Simulation summary

Formula  Case  Theory  Remark  Result
*COOH → *CO2 + *H on t-MoSi2(112) (tetragonal phase, Si-terminated)  -  RPBE//rev-vdW-DF2  -  forward activation barrier from the adsorbed reactant 0.17 eV
gas-phase EI fragmentation pathway HfCl2I + e⁻ → HfCl2 + I⁺ + 2e⁻  -  ωB97M-V//ωB97X-D3(BJ)  not checked against measurements; includes a large, rough spin-orbit shift  thermodynamic threshold (T = 0 K) 13.75 eV
CH3N(CH)CH2* fragmentation step giving CH3NCH* + CH2* on an Cu(111) slab  -  rev-vdW-DF2  this method missed its lab check  forward activation barrier from the adsorbed reactant 1.35 eV
OH-terminated α-Al2O3(0001) with a bridging OH density of 15.3 nm⁻²  ordered monolayer of the silanetriol C12H28O3Si (O-H* + R-Si(OH)3 → O-Si(OH)2R* + H2O, R = dodecyl), Γ = 5.11 molecules nm⁻², 1/cell  rev-vdW-DF2  this kind of calculation missed its lab check; the silanes aren't cross-linked  monolayer thickness d between the uppermost atoms of the uncoated substrate and of the molecules, neglecting H 17.4 Å
amorphous indium gallium zinc oxide with an atomic ratio of In:Ga:Zn = 4:1:1  O atom (bonded to 3 In; to 4 In without the defect; 3.67 Å from the defect) at an O vacancy (charge 0; the missing O was bonded to 4 In; nearest metals In at 1.7 Å, In at 1.9 Å, In at 2.4 Å, In at 2.7 Å and In at 3.5 Å)  r2SCAN meta-GGA  such values missed their lab check; a learned potential made the glass  NQCC C_Q for ¹⁷O 2.31 MHz; η (EFG) 0.76
gaseous CF2ICF2I  name: tetrafluoro-1,2-diiodoethane  binary-encounter-Bethe (BEB) theory on Hartree-Fock orbitals with an ωB97M-V threshold  not checked against measurements  ⟨σ_ion v⟩ for Maxwellian electrons at kT_e = 2 eV 4.3e-16 m³/s; ⟨σ_ion v⟩ for Maxwellian electrons at kT_e = 3 eV 3.4e-15 m³/s; ⟨σ_ion v⟩ for Maxwellian electrons at kT_e = 5 eV 2.1e-14 m³/s; ⟨σ_ion v⟩ for Maxwellian electrons at kT_e = 10 eV 1.1e-13 m³/s
M-phase (P21/c) HfO2 (110) film with 8 layers of metal ions and vacuum on both sides  after adsorption of 3 NH3 per 38 Å² on each of the two surfaces  r2SCAN+rVV10  not checked against measurements  γ_surf (mean of both faces, relative to the crystal and free NH3 at 0 K) 0.35 J m⁻²; relative energy (references: bulk monoclinic P21/c and free NH3, 0 K) 104.4 meV per cation; reaction energy per NH3 taken up by the bare film (negative if exothermic) -1.219 eV
O at an interstitial site in amorphous In-Ga-Zn oxide (In:Ga:Zn = 3:1:1 at. ratio)  mean over 3 sites with 3 In around the defect's anion, Fermi level at the conduction band minimum, against ½O2  HSE06 hybrid DFT  a learned potential made the glass; not checked against measurements, and a related check on crystals missed  E_form, charge state -2 -0.47 eV